At the LDA level, Sc on the vanadium site (Sc_V) in cubic VC (on 1 of 16 sublattice sites) (remark: doubtful: it includes the strain energy of another functional's geometry) shows a substitution energy of 0.2 eV. At the PBE level, Bi substituting for Te (site 2 of 3) in Cd5HgS3Te3 (P3m1) (1 in 9) (remark: doubtful: it includes the strain energy of another functional's geometry) shows a substitution energy of 1.8 eV. At the PBEsol level, Ga on the Al site (GaAl) in IrCuAl4 (I422) (on 1 of 16 sublattice sites) shows a substitution energy of 0.3 eV. According to PET-MAD-S 1.6 (machine-learned potential), Te substituting for S in β-HgS (F-43m) (1 in 16) has a substitution energy of 0.2 eV. According to MACE-MPA-0 (machine-learned potential), Cu on the Zn site (CuZn) in ordered Mg0.75Zn0.25O (C2/m) (on 1 of 4 sublattice sites) has a substitution energy of 2.0 eV. At the PBE level, W on the vanadium site (W_V) in C15 HfV2 (on 1 of 16 sublattice sites) shows a substitution energy of -0.5 eV. At the rev-vdW-DF2 level, Sc on the Nb site (ScNb) in NbWTe4 (P-6m2) (on 1 of 4 sublattice sites) shows a substitution energy of -0.7 eV. At the PW91 level, Ir on the Ru site (IrRu) in marcasite-type RuAs2 (on 1 of 8 sublattice sites) (remark: doubtful: it includes the strain energy of another functional's geometry) shows a substitution energy of 0.1 eV. At the PBEsol level, In on the Sn site (InSn) in ordered Sn0.5Ge0.5Te (Cm) (on 1 of 9 sublattice sites) (remark: doubtful: the cells may differ in a second way, such as a distortion that only some of them made, so their differences needn't come from the stated change) shows a substitution energy of 0.0 eV. According to PET-OMAD-S (machine-learned potential), Zn on the Cu site (ZnCu) (6-fold site) in LuCu5 (F-43m) (on 1 of 20 sublattice sites) has a substitution energy of -0.3 eV. According to PET-MAD-S 1.6+D3(BJ) (machine-learned potential), Ge on the P site (GeP) in GaP (R-3m) (+0.75% biaxial strain in the (0001) plane, 1/14 doping) has a substitution energy of 0.8 eV. According to optB88-vdW, Br on the Se site (BrSe) (site 3 of 4) in ordered Hf0.75Ti0.25Se2 (P2/m) (on 1 of 16 sublattice sites) has a substitution energy of -0.2 eV. According to PBEsol, Bi substituting for Si in SnSiO4 (Cmmm) (1 in 4) (remark: doubtful) has a substitution energy of 5.9 eV. At the PET-MAD-S 1.6 (machine-learned potential) level, Al on the Ga site (AlGa) in wurtzite GaAs (on 1 of 24 sublattice sites) shows a substitution energy of -0.3 eV. According to PBE, Ge on the Si site (GeSi) in Si2N2O (Cmc21) (on 1 of 12 sublattice sites) (remark: doubtful: it includes the strain energy of another functional's geometry) has a substitution energy of 2.9 eV. According to LDA, Zn substituting for Al (site 4 of 4) in Al4Se3S (P3m1) (1 in 16) (remark: doubtful: it includes the strain energy of another functional's geometry) has a substitution energy of 1.2 eV. According to PBE, Se on the Cl site (SeCl) in LuBi2O4Cl (P4/mmm) (on 1 of 4 sublattice sites) has a substitution energy of 2.5 eV. According to MACE-MPA-0 (machine-learned potential), Ni on the Fe site (NiFe) in KFeTe2 (C2/c) (+3% biaxial strain in the (010) plane, 1/8 doping) has a substitution energy of -0.1 eV. According to PBE, As on the N site (AsN) in Ga3NP2 (P3m1) (on 1 of 4 sublattice sites) (remark: doubtful: it includes the strain energy of another functional's geometry) has a substitution energy of -1.3 eV. According to PET-OMat-S (machine-learned potential), S on the Se site (SSe) in SbSeI (Pnma) (on 1 of 8 sublattice sites) (remark: doubtful: it includes the strain energy of another functional's geometry) has a substitution energy of 0.0 eV. According to SevenNet-0 (machine-learned potential), N on the O site (NO) (site 1 of 3) in ordered Ge0.25Si0.75O2 (C2/m) (on 1 of 24 sublattice sites) has a substitution energy of 4.8 eV. At the r2SCAN level, P on the S site (PS) in CoSbS (P213) (on 1 of 16 sublattice sites) shows a substitution energy of 1.0 eV. At the PET-OMAD-S (machine-learned potential) level, Bi on the La site (BiLa) in KLaTi2O6 (Amm2) (on 1 of 4 sublattice sites) shows a substitution energy of 3.7 eV. According to PBEsol, In substituting for Si (site 3 of 3) in Ge7Si3 (Cm) (1 in 9) (remark: doubtful) has a substitution energy of 0.5 eV. At the PBE level, P on the Ge site (PGe) in Ti4GeC3 (P-43m) (on 1 of 4 sublattice sites) shows a substitution energy of -2.4 eV. According to optB88-vdW, P on the Se site (PSe) (site 4 of 6) in ordered HfS0.25Se1.5Te0.25 (Pm) (on 1 of 12 sublattice sites) (remark: doubtful: it includes the strain energy of another functional's geometry) has a substitution energy of 1.7 eV. According to PBEsol, Al on the Sn site (AlSn) in Ni4AuCuSn2 (R-3m) (on 1 of 8 sublattice sites) has a substitution energy of -0.8 eV. According to PBE, Ge on the Si site (GeSi) (site 1 of 2) in ordered Hf0.5Zr0.5SiO4 (I-4) (on 1 of 4 sublattice sites) has a substitution energy of 3.2 eV. According to MACE-MPA-0 (machine-learned potential), Zn on the In site (ZnIn) in Zr2InC MAX phase (on 1 of 8 sublattice sites) has a substitution energy of 0.6 eV. At the PET-MAD-S 1.6 (machine-learned potential) level, Se substituting for As (site 4 of 5) in In6As5Sb (Pm) (1 in 10) shows a substitution energy of -0.5 eV. At the PBE level, Si substituting for Ca in CaMgF4 (P4/mmm) (1 in 4) shows a substitution energy of 6.9 eV. According to PBEsol, C substituting for P in In3NPAs (P3m1) (1 in 4) has a substitution energy of 2.4 eV.